Calculations on half-Heusler ScPdBi [#216] with r2SCAN+rVV10 yield a shear modulus G of 43 GPa and an elastic modulus of 112 GPa.